Q: What does DFT-LDA give for CuPbMg2O4 in Pmm2 (on the lattice of CdPbMg2O4)?
A: The density of states within about 0.2 eV of the Fermi level is 0.293 states/eV per atom and the largest spin moment on one atom is 0.000 μB.

Task: estimate the HSE06 hybrid DFT result for SrYZn₂Ga₂ intermetallic in P3̄m1.
Answer: density of states within about 0.2 eV of the Fermi level 0.300 states/eV per atom

Q: What does HSE06 hybrid DFT give for Ti3PO2 in P-3m1?
A: The density of states within about 0.2 eV of the Fermi level is 0.574 states/eV per atom.

Q: What does optPBE-vdW give for PtFeCo₆ intermetallic in Cmmm?
A: The magnetic moment is 1.61 μB/atom.